Relaxed structures from a DFT study of Ag at the coincidence interface of Mo(110) with Si-terminated 3C-SiC(111)

They can include metastable forms and reference structures, such as a clean host or a free molecule. Learned potentials proposed many of the starting structures, and made any amorphous part.

A periodic cell (AgC40Mo69Si40), relaxed in r2SCAN with the first 32 atoms held:
150
Lattice="-2.7286 7.7175 0 -10.9142 0 0 0.1092 -0.5503 23.1472" pbc="T T T"
Si -10.949 0.038 20.033
Si -5.492 0.038 20.033
Si -10.917 6.227 20.016
Si -5.46 6.227 20.016
Si -8.182 1.572 20.094
Si -2.725 1.572 20.094
Si -10.912 3.148 20.081
Si -5.455 3.148 20.081
Si -8.202 4.701 20.083
Si -2.745 4.701 20.083
C -7.278 0.025 20.551
C -1.821 0.025 20.551
C -10.006 4.699 20.576
C -4.549 4.699 20.576
C -12.711 6.24 20.667
C -7.254 6.24 20.667
C -10.028 1.592 20.796
C -4.571 1.592 20.796
C -7.26 3.145 20.77
C -1.803 3.145 20.77
Mo -10.318 -0.107 22.623
Mo -4.861 -0.107 22.623
Mo -8.581 2.448 22.64
Mo -3.124 2.448 22.64
Mo -12.339 5.031 22.587
Mo -6.882 5.031 22.587
Mo -7.63 -0.115 22.688
Mo -2.173 -0.115 22.688
Mo -11.343 2.441 22.689
Mo -5.886 2.441 22.689
Mo -9.587 5.02 22.696
Mo -4.13 5.02 22.696
Mo -9.604 1.714 1.725
Mo -6.869 1.731 1.689
Mo -4.149 1.715 1.725
Mo -1.411 1.731 1.686
Mo -10.55 4.281 1.675
Mo -7.815 4.301 1.714
Mo -5.09 4.279 1.677
Mo -2.359 4.3 1.715
Mo -11.456 6.85 1.719
Mo -8.697 6.868 1.727
Mo -5.996 6.851 1.72
Mo -3.241 6.871 1.727
Mo -10.539 0.438 3.934
Mo -7.804 0.422 3.945
Mo -5.075 0.433 3.933
Mo -11.444 3.008 3.93
Mo -8.709 3.009 3.919
Mo -5.986 3.009 3.931
Mo -3.25 3.007 3.925
Mo -12.339 5.574 3.933
Mo -6.882 5.574 3.93
Mo -4.157 5.592 3.944
Mo -2.352 0.437 3.962
Mo -9.61 5.586 3.955
Mo -9.64 1.732 6.146
Mo -6.91 1.712 6.123
Mo -1.437 1.735 6.149
Mo -10.51 4.287 6.147
Mo -5.03 4.32 6.129
Mo -4.202 1.746 6.176
Mo -7.789 4.278 6.176
Mo -2.341 4.298 6.165
Mo -11.445 6.876 6.151
Mo -8.701 6.854 6.151
Mo -5.983 6.877 6.152
Mo -3.239 6.873 6.158
Mo -5.106 0.327 8.437
Mo -10.582 0.419 8.423
Mo -7.856 0.528 8.368
Mo -2.43 0.494 8.367
Ag -5.929 2.911 8.434
Mo -11.394 3.003 8.398
Mo -3.226 3.016 8.449
Mo -12.261 5.527 8.393
Mo -6.826 5.478 8.398
Mo -9.571 5.634 8.403
Mo -4.093 5.651 8.426
Mo -8.767 3.026 8.466
Mo -7.127 -0.128 10.627
Mo -1.68 -0.078 10.639
Mo -9.974 1.629 10.631
Mo -4.44 1.608 10.587
Mo -1.866 3.182 10.62
Mo -10.177 4.605 10.616
Mo -4.719 4.604 10.619
Mo -12.933 6.276 10.649
Mo -7.417 6.299 10.61
Mo -7.4 3.18 10.658
Si -5.495 0.053 12.546
Si -8.226 1.568 12.51
Si -2.769 1.577 12.521
Si -10.984 3.12 12.531
Si -5.526 3.117 12.511
Si -8.266 4.69 12.512
Si -2.81 4.672 12.515
Si -10.985 6.218 12.52
Si -5.521 6.216 12.517
Si -10.96 0.049 12.565
C -10.044 1.587 13.143
C -4.59 1.589 13.14
C -7.331 3.127 13.129
C -1.872 3.127 13.144
C -10.066 4.667 13.14
C -4.609 4.663 13.141
C -7.32 0.038 13.151
C -1.864 0.041 13.159
C -12.786 6.211 13.161
C -7.325 6.22 13.155
Si -7.314 0.041 15.04
Si -1.859 0.041 15.046
Si -10.041 1.589 15.039
Si -4.586 1.591 15.038
Si -7.323 3.129 15.027
Si -1.862 3.128 15.038
Si -10.047 4.673 15.036
Si -4.59 4.671 15.033
Si -12.769 6.211 15.045
Si -7.311 6.214 15.042
C -9.124 0.048 15.637
C -3.669 0.05 15.638
C -6.403 1.588 15.641
C -0.943 1.586 15.646
C -9.13 3.133 15.645
C -3.672 3.133 15.646
C -11.854 4.665 15.639
C -6.399 4.664 15.634
C -9.121 6.214 15.641
C -3.666 6.213 15.642
Si -9.113 0.047 17.539
Si -3.657 0.048 17.539
Si -11.845 4.67 17.542
Si -6.388 4.67 17.539
Si -9.117 6.213 17.547
Si -3.66 6.212 17.547
Si -6.396 1.592 17.552
Si -0.937 1.591 17.555
Si -9.121 3.137 17.558
Si -3.664 3.137 17.558
C -10.915 0.049 18.142
C -5.459 0.05 18.141
C -10.935 6.216 18.113
C -5.479 6.216 18.112
C -8.213 1.602 18.172
C -2.756 1.602 18.173
C -10.936 3.121 18.17
C -5.48 3.122 18.169
C -8.186 4.672 18.161
C -2.728 4.671 18.162

A slab (AgC40Mo70Si40, net moment 1 μB), relaxed in r2SCAN with the first 32 atoms held:
151
Lattice="-2.7286 7.7175 0 -10.9142 0 0 0 0 34.14" pbc="T T F"
Si -5.492 0.038 13.994
Si -0.035 0.038 13.994
Si -10.912 3.148 14.042
Si -5.455 3.148 14.042
Si -8.202 4.701 14.045
Si -2.745 4.701 14.045
Si -10.917 6.227 13.978
Si -5.46 6.227 13.978
Si -8.182 1.572 14.055
Si -2.725 1.572 14.055
C -7.278 0.025 14.513
C -1.821 0.025 14.513
C -10.006 4.699 14.537
C -4.549 4.699 14.537
C -12.711 6.24 14.628
C -7.254 6.24 14.628
C -7.26 3.145 14.731
C -1.803 3.145 14.731
C -10.028 1.592 14.758
C -4.571 1.592 14.758
Mo -12.339 5.031 16.548
Mo -6.882 5.031 16.548
Mo -11.343 2.441 16.65
Mo -8.581 2.448 16.601
Mo -5.886 2.441 16.65
Mo -3.124 2.448 16.601
Mo -13.046 7.61 16.584
Mo -10.358 7.602 16.65
Mo -7.589 7.61 16.584
Mo -4.901 7.602 16.65
Mo -9.587 5.02 16.657
Mo -4.13 5.02 16.657
Ag -3.673 0.056 4.525
Si -0.073 0.047 6.516
Si -5.456 0.051 6.478
Si -2.813 1.54 6.476
Si -8.234 1.588 6.495
Si -10.969 3.132 6.488
Si -5.507 3.126 6.511
Si -8.229 4.69 6.518
Si -2.785 4.679 6.479
Si -10.958 6.224 6.491
Si -5.538 6.272 6.475
C -1.881 3.112 7.048
C -7.293 0.048 7.064
C -10.049 1.59 7.087
C -7.322 3.133 7.094
C -10.049 4.677 7.089
C -4.605 4.701 7.05
C -12.773 6.221 7.08
C -1.857 0.047 7.155
C -4.599 1.603 7.153
C -7.323 6.218 7.15
Si -7.302 0.047 8.984
Si -1.852 0.048 9.023
Si -10.043 1.594 8.994
Si -4.589 1.597 9.024
Si -7.316 3.132 8.999
Si -1.866 3.124 8.975
Si -10.042 4.678 8.993
Si -4.588 4.688 8.979
Si -12.766 6.219 8.986
Si -7.311 6.22 9.023
C -9.117 0.052 9.592
C -3.665 0.055 9.628
C -6.405 1.589 9.626
C -0.941 1.596 9.621
C -9.128 3.137 9.617
C -3.671 3.147 9.614
C -11.856 4.665 9.591
C -6.392 4.669 9.611
C -9.123 6.22 9.617
C -3.657 6.217 9.614
Si -9.111 0.049 11.491
Si -3.655 0.051 11.508
Si -6.398 1.592 11.519
Si -0.936 1.598 11.515
Si -9.121 3.14 11.518
Si -3.662 3.144 11.517
Si -11.846 4.672 11.493
Si -6.383 4.672 11.503
Si -9.119 6.217 11.509
Si -3.656 6.214 11.507
C -10.913 0.053 12.108
C -5.458 0.052 12.115
C -8.215 1.604 12.144
C -2.755 1.608 12.145
C -10.936 3.126 12.139
C -5.478 3.122 12.14
C -8.184 4.674 12.131
C -2.726 4.674 12.133
C -10.937 6.218 12.08
C -5.475 6.218 12.086
Mo -9.496 1.16 18.832
Mo -6.76 1.178 18.795
Mo -4.04 1.159 18.834
Mo -1.302 1.176 18.792
Mo -10.441 3.724 18.786
Mo -7.706 3.745 18.82
Mo -4.986 3.726 18.782
Mo -2.248 3.745 18.821
Mo -11.345 6.298 18.824
Mo -8.591 6.312 18.837
Mo -5.892 6.299 18.827
Mo -3.131 6.312 18.839
Mo -11.333 2.45 21.037
Mo -8.603 2.449 21.035
Mo -5.871 2.45 21.037
Mo -3.146 2.449 21.014
Mo -12.228 5.014 21.045
Mo -6.781 5.021 21.029
Mo -13.148 7.592 21.025
Mo -7.701 7.599 21.042
Mo -9.511 5.034 21.052
Mo -4.052 5.027 21.051
Mo -10.422 7.584 21.06
Mo -4.966 7.591 21.058
Mo -1.326 1.165 23.249
Mo -6.784 1.147 23.274
Mo -9.512 1.164 23.274
Mo -4.063 1.154 23.275
Mo -10.418 3.75 23.278
Mo -7.692 3.734 23.273
Mo -4.961 3.731 23.254
Mo -2.227 3.744 23.273
Mo -11.33 6.317 23.285
Mo -8.602 6.297 23.287
Mo -5.881 6.31 23.254
Mo -3.137 6.304 23.255
Mo -8.6 2.448 25.471
Mo -5.889 2.443 25.494
Mo -3.143 2.448 25.51
Mo -11.314 2.455 25.494
Mo -12.244 5.033 25.54
Mo -9.522 5.026 25.523
Mo -6.795 5.026 25.504
Mo -4.062 5.025 25.478
Mo -13.137 7.588 25.503
Mo -10.41 7.588 25.523
Mo -7.689 7.582 25.54
Mo -4.955 7.589 25.479
Mo -1.291 1.118 27.63
Mo -9.598 1.225 27.611
Mo -3.998 1.182 27.567
Mo -6.814 1.293 27.57
Mo -10.39 3.6 27.568
Mo -7.601 3.67 27.612
Mo -2.29 3.714 27.568
Mo -4.999 3.776 27.629
Mo -5.762 6.286 27.633
Mo -3.254 6.329 27.632

A slab (AgC40Mo70Si40, net moment 4.9 μB), relaxed in r2SCAN with the first 32 atoms held:
151
Lattice="-2.7286 7.7175 0 -10.9142 0 0 0 0 34.14" pbc="T T F"
Si -5.492 0.038 13.994
Si -0.035 0.038 13.994
Si -10.912 3.148 14.042
Si -5.455 3.148 14.042
Si -8.202 4.701 14.045
Si -2.745 4.701 14.045
Si -10.917 6.227 13.978
Si -5.46 6.227 13.978
Si -8.182 1.572 14.055
Si -2.725 1.572 14.055
C -7.278 0.025 14.513
C -1.821 0.025 14.513
C -10.006 4.699 14.537
C -4.549 4.699 14.537
C -12.711 6.24 14.628
C -7.254 6.24 14.628
C -7.26 3.145 14.731
C -1.803 3.145 14.731
C -10.028 1.592 14.758
C -4.571 1.592 14.758
Mo -12.339 5.031 16.548
Mo -6.882 5.031 16.548
Mo -11.343 2.441 16.65
Mo -8.581 2.448 16.601
Mo -5.886 2.441 16.65
Mo -3.124 2.448 16.601
Mo -13.046 7.61 16.584
Mo -10.358 7.602 16.65
Mo -7.589 7.61 16.584
Mo -4.901 7.602 16.65
Mo -9.587 5.02 16.657
Mo -4.13 5.02 16.657
Ag -9.146 0.057 4.517
Si -5.528 0.047 6.516
Si -10.907 0.051 6.478
Si -8.268 1.546 6.473
Si -2.781 1.59 6.497
Si -10.967 3.133 6.515
Si -5.515 3.129 6.488
Si -8.246 4.679 6.484
Si -2.774 4.687 6.519
Si -5.506 6.222 6.491
Si -10.992 6.268 6.476
C -7.315 0.049 7.147
C -1.833 0.047 7.054
C -10.056 1.607 7.147
C -4.593 1.59 7.092
C -7.338 3.115 7.057
C -1.867 3.132 7.098
C -10.061 4.701 7.064
C -4.594 4.676 7.088
C -12.779 6.215 7.146
C -7.318 6.221 7.083
Si -7.309 0.048 9.02
Si -1.843 0.047 8.978
Si -10.047 1.599 9.022
Si -4.587 1.594 8.995
Si -7.323 3.126 8.979
Si -1.86 3.133 9.001
Si -10.044 4.687 8.986
Si -4.585 4.678 8.992
Si -12.768 6.219 9.021
Si -7.309 6.22 8.988
C -9.123 0.056 9.625
C -3.658 0.053 9.591
C -6.399 1.596 9.622
C -0.948 1.589 9.624
C -9.128 3.146 9.617
C -3.672 3.138 9.618
C -11.849 4.669 9.613
C -6.399 4.667 9.593
C -9.115 6.219 9.616
C -3.666 6.22 9.614
Si -3.652 0.05 11.49
Si -9.112 0.051 11.506
Si -6.394 1.597 11.516
Si -0.941 1.591 11.518
Si -9.119 3.144 11.518
Si -3.664 3.14 11.519
Si -11.841 4.673 11.504
Si -6.388 4.673 11.494
Si -9.113 6.215 11.508
Si -3.662 6.217 11.508
C -10.915 0.052 12.114
C -5.455 0.054 12.108
C -8.213 1.607 12.145
C -2.758 1.604 12.143
C -10.936 3.122 12.14
C -5.479 3.126 12.139
C -8.183 4.675 12.134
C -2.728 4.675 12.131
C -10.932 6.219 12.086
C -5.48 6.218 12.08
Mo -9.497 1.161 18.832
Mo -6.762 1.179 18.795
Mo -4.042 1.16 18.834
Mo -1.303 1.177 18.792
Mo -10.443 3.725 18.786
Mo -7.707 3.746 18.82
Mo -4.987 3.727 18.782
Mo -2.25 3.746 18.822
Mo -11.347 6.299 18.824
Mo -8.593 6.313 18.837
Mo -5.894 6.3 18.827
Mo -3.132 6.313 18.839
Mo -11.336 2.452 21.037
Mo -8.606 2.451 21.036
Mo -5.874 2.451 21.037
Mo -3.149 2.451 21.014
Mo -12.232 5.016 21.045
Mo -6.785 5.023 21.029
Mo -13.151 7.594 21.026
Mo -7.705 7.601 21.042
Mo -9.514 5.036 21.052
Mo -4.055 5.029 21.051
Mo -10.425 7.585 21.06
Mo -4.97 7.593 21.059
Mo -1.33 1.167 23.25
Mo -6.789 1.15 23.275
Mo -9.517 1.166 23.275
Mo -4.068 1.156 23.276
Mo -7.697 3.737 23.273
Mo -4.966 3.733 23.254
Mo -2.231 3.746 23.274
Mo -10.423 3.752 23.279
Mo -11.335 6.319 23.285
Mo -8.607 6.299 23.287
Mo -5.886 6.313 23.254
Mo -3.142 6.307 23.256
Mo -5.895 2.446 25.494
Mo -11.32 2.458 25.494
Mo -8.606 2.451 25.471
Mo -3.149 2.451 25.511
Mo -12.25 5.035 25.541
Mo -9.527 5.029 25.523
Mo -6.8 5.029 25.504
Mo -4.068 5.027 25.478
Mo -13.143 7.59 25.504
Mo -10.416 7.591 25.523
Mo -7.695 7.584 25.54
Mo -4.961 7.592 25.479
Mo -1.297 1.121 27.63
Mo -9.605 1.228 27.611
Mo -4.005 1.185 27.568
Mo -6.822 1.297 27.571
Mo -10.396 3.604 27.568
Mo -7.608 3.674 27.612
Mo -2.297 3.718 27.568
Mo -5.006 3.779 27.629
Mo -5.769 6.289 27.633
Mo -3.261 6.331 27.633

A slab (AgC40Mo69Si40, net moment 2 μB), relaxed in r2SCAN with the first 32 atoms held:
150
Lattice="-2.7286 7.7175 0 -10.9142 0 0 0 0 34.14" pbc="T T F"
Si -5.492 0.038 13.994
Si -0.035 0.038 13.994
Si -10.912 3.148 14.042
Si -5.455 3.148 14.042
Si -8.202 4.701 14.045
Si -2.745 4.701 14.045
Si -10.917 6.227 13.978
Si -5.46 6.227 13.978
Si -8.182 1.572 14.055
Si -2.725 1.572 14.055
C -7.278 0.025 14.513
C -1.821 0.025 14.513
C -10.006 4.699 14.537
C -4.549 4.699 14.537
C -12.711 6.24 14.628
C -7.254 6.24 14.628
C -7.26 3.145 14.731
C -1.803 3.145 14.731
C -10.028 1.592 14.758
C -4.571 1.592 14.758
Mo -12.339 5.031 16.548
Mo -6.882 5.031 16.548
Mo -11.343 2.441 16.65
Mo -8.581 2.448 16.601
Mo -5.886 2.441 16.65
Mo -3.124 2.448 16.601
Mo -13.046 7.61 16.584
Mo -10.358 7.602 16.65
Mo -7.589 7.61 16.584
Mo -4.901 7.602 16.65
Mo -9.587 5.02 16.657
Mo -4.13 5.02 16.657
Si -5.511 0.048 6.502
Si -0.054 0.048 6.502
Si -8.242 1.587 6.505
Si -2.785 1.587 6.505
Si -10.97 3.136 6.501
Si -5.512 3.136 6.501
Si -8.239 4.677 6.5
Si -2.782 4.677 6.5
Si -10.966 6.224 6.502
Si -5.509 6.224 6.502
C -7.318 0.047 7.099
C -1.861 0.047 7.099
C -10.051 1.594 7.099
C -4.594 1.594 7.099
C -7.324 3.131 7.096
C -1.867 3.131 7.096
C -10.049 4.68 7.095
C -4.592 4.68 7.095
C -12.776 6.221 7.094
C -7.319 6.221 7.094
Si -7.311 0.047 8.998
Si -1.854 0.047 8.999
Si -10.044 1.594 9.001
Si -4.587 1.594 9.001
Si -7.317 3.132 8.998
Si -1.86 3.132 8.998
Si -10.041 4.679 8.997
Si -4.584 4.679 8.997
Si -12.766 6.221 8.996
Si -7.309 6.221 8.996
C -9.122 0.054 9.605
C -3.665 0.054 9.605
C -6.401 1.59 9.619
C -0.944 1.59 9.619
C -9.128 3.137 9.62
C -3.671 3.137 9.62
C -11.852 4.671 9.606
C -6.395 4.671 9.606
C -9.117 6.221 9.611
C -3.66 6.221 9.612
Si -3.655 0.05 11.498
Si -9.112 0.05 11.498
Si -6.395 1.593 11.516
Si -0.938 1.593 11.516
Si -9.121 3.14 11.52
Si -3.664 3.14 11.52
Si -11.844 4.674 11.501
Si -6.387 4.675 11.5
Si -9.115 6.217 11.507
Si -3.658 6.217 11.507
C -10.914 0.053 12.111
C -5.456 0.053 12.111
C -8.213 1.604 12.144
C -2.756 1.604 12.143
C -10.937 3.124 12.139
C -5.48 3.124 12.139
C -8.185 4.675 12.132
C -2.728 4.674 12.132
C -10.934 6.219 12.082
C -5.477 6.219 12.082
Mo -9.497 1.16 18.834
Mo -6.761 1.178 18.794
Mo -4.042 1.161 18.835
Mo -1.302 1.176 18.795
Mo -10.439 3.723 18.786
Mo -7.704 3.747 18.823
Mo -4.987 3.725 18.782
Mo -2.247 3.745 18.822
Mo -11.347 6.297 18.821
Mo -8.591 6.312 18.84
Mo -5.894 6.301 18.824
Mo -3.132 6.311 18.838
Mo -8.6 2.449 21.037
Mo -11.336 2.451 21.035
Mo -5.871 2.454 21.048
Mo -3.15 2.454 21.019
Mo -12.229 5.014 21.041
Mo -6.773 5.017 21.032
Mo -4.049 5.037 21.043
Mo -13.142 7.598 21.031
Mo -7.701 7.603 21.039
Mo -9.514 5.035 21.055
Mo -10.419 7.59 21.065
Mo -4.967 7.592 21.058
Mo -1.322 1.17 23.246
Mo -6.791 1.141 23.287
Mo -9.523 1.171 23.268
Mo -4.064 1.154 23.283
Mo -10.414 3.746 23.28
Mo -7.696 3.733 23.274
Mo -4.963 3.73 23.267
Mo -2.227 3.75 23.268
Mo -11.333 6.327 23.283
Mo -8.589 6.304 23.271
Mo -5.884 6.317 23.255
Mo -3.136 6.303 23.257
Mo -10.423 7.555 25.449
Mo -8.563 2.446 25.52
Mo -3.121 2.439 25.518
Mo -11.325 2.471 25.484
Mo -5.874 2.485 25.478
Mo -12.255 5.039 25.545
Mo -9.525 5.031 25.495
Mo -4.06 5.027 25.485
Mo -6.812 5.055 25.493
Mo -13.135 7.605 25.517
Mo -4.949 7.584 25.475
Mo -7.715 7.619 25.562
Mo -7.707 3.878 27.518
Mo -3.885 1.153 27.573
Mo -9.671 1.274 27.618
Mo -10.409 3.633 27.571
Mo -5.02 3.747 27.588
Mo -2.274 3.716 27.572
Mo -5.762 6.275 27.633
Mo -3.245 6.319 27.623
Mo -1.284 1.138 27.653
Ag -6.732 1.203 27.816

A slab (AgC40Mo69Si40, net moment 1 μB), relaxed in r2SCAN with the first 32 atoms held:
150
Lattice="-2.7286 7.7175 0 -10.9142 0 0 0 0 34.14" pbc="T T F"
Si -5.492 0.038 13.994
Si -0.035 0.038 13.994
Si -10.912 3.148 14.042
Si -5.455 3.148 14.042
Si -8.202 4.701 14.045
Si -2.745 4.701 14.045
Si -10.917 6.227 13.978
Si -5.46 6.227 13.978
Si -8.182 1.572 14.055
Si -2.725 1.572 14.055
C -7.278 0.025 14.513
C -1.821 0.025 14.513
C -10.006 4.699 14.537
C -4.549 4.699 14.537
C -12.711 6.24 14.628
C -7.254 6.24 14.628
C -7.26 3.145 14.731
C -1.803 3.145 14.731
C -10.028 1.592 14.758
C -4.571 1.592 14.758
Mo -12.339 5.031 16.548
Mo -6.882 5.031 16.548
Mo -11.343 2.441 16.65
Mo -8.581 2.448 16.601
Mo -5.886 2.441 16.65
Mo -3.124 2.448 16.601
Mo -13.046 7.61 16.584
Mo -10.358 7.602 16.65
Mo -7.589 7.61 16.584
Mo -4.901 7.602 16.65
Mo -9.587 5.02 16.657
Mo -4.13 5.02 16.657
Ag -3.672 0.057 4.524
Si -0.074 0.047 6.516
Si -5.456 0.051 6.478
Si -2.813 1.54 6.475
Si -8.234 1.589 6.495
Si -10.969 3.132 6.488
Si -5.508 3.127 6.511
Si -8.23 4.69 6.518
Si -2.785 4.679 6.479
Si -10.959 6.224 6.491
Si -5.538 6.273 6.475
C -1.882 3.112 7.048
C -4.606 4.702 7.05
C -7.294 0.048 7.064
C -10.049 1.59 7.088
C -7.323 3.133 7.094
C -10.049 4.677 7.089
C -12.773 6.221 7.08
C -7.324 6.218 7.15
C -1.858 0.048 7.155
C -4.6 1.604 7.152
Si -7.302 0.047 8.984
Si -1.853 0.048 9.023
Si -10.044 1.594 8.994
Si -4.59 1.598 9.024
Si -7.316 3.133 9
Si -1.866 3.124 8.975
Si -10.042 4.678 8.993
Si -4.588 4.688 8.979
Si -12.766 6.22 8.986
Si -7.311 6.221 9.023
C -9.117 0.052 9.592
C -3.666 0.055 9.628
C -6.406 1.589 9.626
C -0.942 1.596 9.621
C -9.128 3.137 9.617
C -3.671 3.147 9.614
C -11.857 4.666 9.591
C -6.392 4.669 9.611
C -9.123 6.22 9.617
C -3.657 6.217 9.614
Si -9.111 0.05 11.491
Si -3.655 0.051 11.508
Si -6.398 1.592 11.519
Si -0.936 1.598 11.515
Si -9.121 3.14 11.518
Si -3.662 3.145 11.517
Si -11.846 4.672 11.493
Si -6.383 4.672 11.503
Si -9.119 6.217 11.509
Si -3.656 6.214 11.508
C -10.913 0.054 12.108
C -5.459 0.052 12.115
C -8.215 1.604 12.144
C -2.756 1.608 12.145
C -10.936 3.126 12.139
C -5.478 3.122 12.14
C -8.184 4.675 12.131
C -2.726 4.675 12.133
C -10.937 6.218 12.08
C -5.475 6.218 12.086
Mo -9.497 1.16 18.833
Mo -6.762 1.178 18.795
Mo -4.042 1.159 18.834
Mo -1.302 1.175 18.796
Mo -10.44 3.722 18.786
Mo -7.706 3.746 18.823
Mo -4.987 3.724 18.782
Mo -2.248 3.744 18.823
Mo -11.348 6.297 18.822
Mo -8.593 6.31 18.841
Mo -5.895 6.299 18.823
Mo -3.133 6.31 18.837
Mo -11.338 2.448 21.033
Mo -8.602 2.446 21.037
Mo -5.872 2.45 21.047
Mo -3.153 2.453 21.018
Mo -12.232 5.012 21.04
Mo -6.775 5.012 21.032
Mo -4.052 5.033 21.044
Mo -13.143 7.592 21.035
Mo -7.703 7.6 21.037
Mo -9.516 5.033 21.058
Mo -10.422 7.587 21.063
Mo -4.97 7.588 21.059
Mo -1.325 1.168 23.245
Mo -5.882 6.308 23.25
Mo -6.792 1.139 23.288
Mo -9.529 1.17 23.265
Mo -4.067 1.151 23.28
Mo -10.42 3.747 23.278
Mo -7.696 3.727 23.279
Mo -4.967 3.72 23.275
Mo -2.229 3.75 23.263
Mo -11.328 6.331 23.297
Mo -8.59 6.296 23.266
Mo -3.138 6.303 23.258
Mo -10.407 7.568 25.444
Mo -8.568 2.433 25.514
Mo -5.899 2.439 25.537
Mo -3.132 2.432 25.514
Mo -11.334 2.473 25.477
Mo -12.255 5.041 25.549
Mo -9.522 5.029 25.503
Mo -6.817 5.038 25.495
Mo -4.066 5.01 25.489
Mo -13.144 7.602 25.523
Mo -7.708 7.612 25.516
Mo -4.951 7.582 25.481
Mo -3.965 1.174 27.533
Mo -7.664 3.77 27.488
Mo -1.291 1.131 27.65
Mo -9.684 1.302 27.607
Mo -10.435 3.633 27.569
Mo -2.269 3.708 27.573
Mo -4.984 3.766 27.577
Mo -5.776 6.285 27.602
Mo -3.242 6.334 27.632

A slab (AgC40Mo69Si40, net moment 4.9 μB), relaxed in r2SCAN with the first 32 atoms held:
150
Lattice="-2.7286 7.7175 0 -10.9142 0 0 0 0 34.14" pbc="T T F"
Si -5.492 0.038 13.994
Si -0.035 0.038 13.994
Si -10.912 3.148 14.042
Si -5.455 3.148 14.042
Si -8.202 4.701 14.045
Si -2.745 4.701 14.045
Si -10.917 6.227 13.978
Si -5.46 6.227 13.978
Si -8.182 1.572 14.055
Si -2.725 1.572 14.055
C -7.278 0.025 14.513
C -1.821 0.025 14.513
C -10.006 4.699 14.537
C -4.549 4.699 14.537
C -12.711 6.24 14.628
C -7.254 6.24 14.628
C -7.26 3.145 14.731
C -1.803 3.145 14.731
C -10.028 1.592 14.758
C -4.571 1.592 14.758
Mo -12.339 5.031 16.548
Mo -6.882 5.031 16.548
Mo -11.343 2.441 16.65
Mo -8.581 2.448 16.601
Mo -5.886 2.441 16.65
Mo -3.124 2.448 16.601
Mo -13.046 7.61 16.584
Mo -10.358 7.602 16.65
Mo -7.589 7.61 16.584
Mo -4.901 7.602 16.65
Mo -9.587 5.02 16.657
Mo -4.13 5.02 16.657
Ag -9.133 0.055 4.518
Si -5.529 0.047 6.516
Si -10.908 0.051 6.478
Si -8.268 1.545 6.473
Si -2.781 1.589 6.497
Si -10.967 3.133 6.515
Si -5.515 3.129 6.488
Si -8.246 4.679 6.483
Si -2.774 4.686 6.519
Si -5.506 6.221 6.491
Si -10.992 6.268 6.476
C -7.314 0.048 7.148
C -1.833 0.047 7.054
C -10.056 1.607 7.146
C -4.593 1.589 7.092
C -7.338 3.115 7.057
C -1.867 3.132 7.097
C -10.062 4.701 7.064
C -4.594 4.675 7.088
C -12.78 6.214 7.145
C -7.318 6.22 7.084
Si -7.309 0.048 9.021
Si -1.843 0.046 8.978
Si -10.047 1.598 9.021
Si -4.587 1.594 8.995
Si -7.323 3.126 8.979
Si -1.86 3.132 9.001
Si -10.045 4.687 8.986
Si -4.586 4.677 8.992
Si -12.768 6.219 9.02
Si -7.309 6.219 8.988
C -9.123 0.055 9.625
C -3.659 0.052 9.591
C -6.399 1.595 9.622
C -0.948 1.589 9.624
C -9.128 3.145 9.616
C -3.672 3.137 9.618
C -11.85 4.669 9.613
C -6.399 4.666 9.593
C -9.115 6.218 9.616
C -3.666 6.22 9.614
Si -3.653 0.049 11.49
Si -9.112 0.05 11.506
Si -6.394 1.597 11.516
Si -0.941 1.591 11.518
Si -9.119 3.144 11.518
Si -3.664 3.14 11.519
Si -11.841 4.672 11.504
Si -6.389 4.672 11.494
Si -9.113 6.215 11.508
Si -3.662 6.217 11.508
C -10.916 0.052 12.114
C -5.455 0.053 12.108
C -8.213 1.607 12.145
C -2.758 1.604 12.143
C -10.936 3.121 12.14
C -5.479 3.125 12.139
C -8.183 4.675 12.134
C -2.728 4.674 12.131
C -10.932 6.218 12.086
C -5.48 6.218 12.08
Mo -9.497 1.16 18.833
Mo -6.762 1.178 18.795
Mo -4.042 1.16 18.834
Mo -1.302 1.176 18.796
Mo -10.44 3.723 18.785
Mo -7.706 3.746 18.822
Mo -4.987 3.725 18.782
Mo -2.248 3.744 18.823
Mo -11.348 6.297 18.822
Mo -8.592 6.311 18.841
Mo -5.894 6.3 18.823
Mo -3.133 6.311 18.837
Mo -11.337 2.449 21.033
Mo -8.602 2.447 21.037
Mo -5.871 2.452 21.047
Mo -3.152 2.455 21.018
Mo -12.231 5.014 21.04
Mo -6.774 5.014 21.032
Mo -4.052 5.034 21.043
Mo -13.142 7.593 21.035
Mo -7.702 7.601 21.037
Mo -9.516 5.034 21.058
Mo -10.421 7.588 21.063
Mo -4.969 7.59 21.059
Mo -1.324 1.17 23.244
Mo -5.88 6.31 23.249
Mo -6.791 1.141 23.288
Mo -9.528 1.172 23.265
Mo -4.066 1.153 23.28
Mo -10.419 3.749 23.277
Mo -7.694 3.729 23.278
Mo -4.966 3.722 23.275
Mo -2.228 3.752 23.263
Mo -11.327 6.334 23.297
Mo -8.589 6.298 23.266
Mo -3.137 6.305 23.257
Mo -10.406 7.57 25.444
Mo -8.567 2.437 25.514
Mo -5.898 2.442 25.537
Mo -3.13 2.435 25.513
Mo -11.333 2.476 25.477
Mo -12.254 5.044 25.549
Mo -9.521 5.032 25.502
Mo -6.815 5.041 25.494
Mo -4.065 5.012 25.488
Mo -13.143 7.605 25.523
Mo -7.706 7.615 25.516
Mo -4.95 7.585 25.48
Mo -3.963 1.176 27.533
Mo -7.663 3.779 27.488
Mo -1.289 1.135 27.65
Mo -9.682 1.307 27.606
Mo -10.434 3.638 27.568
Mo -2.267 3.71 27.572
Mo -4.983 3.769 27.577
Mo -5.774 6.288 27.602
Mo -3.24 6.337 27.631
